Simulation summary

crystal & space group & functional & result & expt. \\
\hline
KCrVO6 & P-1 & r2SCAN+rVV10 & mass density 3.15 g cm⁻³; cohesive energy per atom 5.18 eV/atom & - \\
hexagonal Sc$_{2}$Mn$_{3}$Si & P6$_{3}$/mmc, hexagonal & r²SCAN & mass density 4.86 g cm⁻³; E$_{compound}$ − E$_{competing}$ phases 39 meV per atom; cohesive energy per atom 4.11 eV/atom; N(E$_{F}$) 0.73 per eV per atom & - \\
BrFeMoO$_{4}$ & Cm, monoclinic & r2SCAN+U+rVV10 & mass density 4.12 g cm⁻³; E$_{compound}$ − E$_{competing}$ phases 80 meV per atom & - \\
orthorhombic KLuMnSe$_{3}$ & Cmcm, orthorhombic & r2SCAN+rVV10 & mass density 5.31 g cm⁻³; E$_{compound}$ − E$_{competing}$ phases 21 meV per atom; cohesive energy per atom 4.46 eV/atom & - \\
orthorhombic Y$_{3}$Ir & Pnma, orthorhombic & r²SCAN & mass density 7.01 g cm⁻³; E$_{compound}$ − E$_{competing}$ phases 2 meV per atom; cohesive energy per atom 5.47 eV/atom; N(E$_{F}$) 0.97 per eV per atom & - \\
Fe2Cr3O8 & P63mc & r2SCAN+U & mass density 4.87 g cm⁻³; E$_{compound}$ − E$_{competing}$ phases 16 meV per atom & - \\
triclinic Fe$_{5}$O$_{4}$(PO$_{4}$)$_{2}$ & P$\bar{1}$, triclinic & r2SCAN+U & mass density 4.29 g cm⁻³ & - \\
hexagonal TaWC$_{2}$ & P6$_{3}$/mmc, hexagonal & r²SCAN & mass density 14.69 g cm⁻³; cohesive energy per atom 7.99 eV/atom; N(E$_{F}$) 0.32 per eV per atom & - \\
cubic Ni$_{3}$PbC & Pm$\bar{3}$m, cubic & r²SCAN & mass density 10.95 g cm⁻³; E$_{compound}$ − E$_{competing}$ phases 225 meV per atom; cohesive energy per atom 4.65 eV/atom; N(E$_{F}$) 0.63 per eV per atom & - \\
cubic Sr$_{2}$NiMnO$_{6}$ & Fm$\bar{3}$m, cubic & r²SCAN & mass density 5.82 g cm⁻³; cohesive energy per atom 5.01 eV/atom; N(E$_{F}$) 0.509 per eV per atom & - \\
rhombohedral B$_{13}$C$_{2}$ & - & GGA-PBE & mass density 2.44 g cm⁻³; E$_{compound}$ − E$_{competing}$ phases -4 meV per atom; cohesive energy per atom 6.54 eV/atom; N(E$_{F}$) 0.24 per eV per atom & B6.5C (alloy, R-3m): density 2.44 g/cm³ (X-ray) \\
cubic RhCu$_{3}$Al$_{4}$ & Im$\bar{3}$m, cubic & r²SCAN & mass density 6.41 g cm⁻³; E$_{compound}$ − E$_{competing}$ phases 24 meV per atom; cohesive energy per atom 4.41 eV/atom; N(E$_{F}$) 0.21 per eV per atom & - \\
tetragonal MnTeO$_{4}$ & I4$_{1}$md, tetragonal & r2SCAN+U & mass density 5.81 g cm⁻³; N(E$_{F}$) 0.208 per eV per atom & - \\
tetragonal Mn$_{4}$FeH & I4/m, tetragonal & r²SCAN & mass density 6.67 g cm⁻³; E$_{compound}$ − E$_{competing}$ phases 31 meV per atom; cohesive energy per atom 3.32 eV/atom; N(E$_{F}$) 0.59 per eV per atom & - \\
orthorhombic Co$_{3}$OF$_{4}$ & Imm2, orthorhombic & r2SCAN+U & mass density 4.93 g cm⁻³ & - \\
tetragonal GdZr$_{4}$C$_{4}$N & P4/nmm, tetragonal & r²SCAN & mass density 7.18 g cm⁻³; E$_{compound}$ − E$_{competing}$ phases 34 meV per atom; cohesive energy per atom 7.33 eV/atom; N(E$_{F}$) 0.12 per eV per atom & - \\
tetragonal RbAuBr$_{2}$ & I4/mcm, tetragonal & r²SCAN & mass density 5.22 g cm⁻³; E$_{compound}$ − E$_{competing}$ phases 24 meV per atom; cohesive energy per atom 2.80 eV/atom & - \\
MnGaAl & P4/nmm & r²SCAN & mass density 5.64 g cm⁻³; E$_{compound}$ − E$_{competing}$ phases 51 meV per atom; cohesive energy per atom 3.40 eV/atom; N(E$_{F}$) 0.35 per eV per atom & - \\
cubic CsSnBr$_{3}$ & Pm$\bar{3}$m, cubic & GGA-PBE & mass density 3.98 g cm⁻³; E$_{compound}$ − E$_{competing}$ phases -17 meV per atom; cohesive energy per atom 2.85 eV/atom & - \\
hexagonal ZnHfN$_{2}$ & P6$_{3}$mc, hexagonal & r2SCAN+rVV10 & mass density 9.43 g cm⁻³; E$_{compound}$ − E$_{competing}$ phases -62 meV per atom; cohesive energy per atom 5.72 eV/atom & - \\
triclinic NH$_{4}$PCl$_{4}$ & P$\bar{1}$, triclinic & r2SCAN+D4 & mass density 1.77 g cm⁻³; E$_{compound}$ − E$_{competing}$ phases 29 meV per atom & - \\
trigonal Sc$_{6}$Tl$_{2}$B & P$\bar{3}$m1, trigonal & r²SCAN & mass density 5.87 g cm⁻³; E$_{compound}$ − E$_{competing}$ phases 38 meV per atom; cohesive energy per atom 4.20 eV/atom; N(E$_{F}$) 0.50 per eV per atom & - \\
monoclinic CsAgF$_{4}$ & C2/m, monoclinic & r²SCAN & mass density 3.94 g cm⁻³; cohesive energy per atom 3.06 eV/atom & - \\
orthorhombic Be$_{2}$AlB$_{2}$ & Pmma, orthorhombic & r²SCAN & mass density 2.69 g cm⁻³; cohesive energy per atom 4.65 eV/atom; N(E$_{F}$) 0.185 per eV per atom & - \\